Computed values

compound & case & functional & remark & dTS(Si–Si) of the breaking bond [Å] & absolute value of the transition-state imaginary frequency, frozen slab [cm⁻¹] & net Bader charge of the adsorbate at the transition state [e] & ZPE difference between transition state and initial state [eV] \\
\hline
dissociation of adsorbed Si2Cl6 into 2 adsorbed SiCl3 on the Si-terminated NbSi2(10-12) surface precovered with 13.7 Si per nm² & cell cross-section 1.53 nm^2 & rev-vdW-DF2 & the layer has a lower arrangement that the search missed; DFT didn't follow the whole path & 2.82 & 79 & -0.61 & -0.04 \\
Si2H6* → 2 SiH3* on mixed Co/Si-terminated CoSi(100) with 4.3 PF3/nm² preadsorbed & cell cross-section 1.17 nm^2 & rev-vdW-DF2 & the barrier may be too high, as the path starts above the reactants' lowest state; a lower path, on which other bonds change too, may exist & 3.03 & 58 & 0.16 & 0.01 \\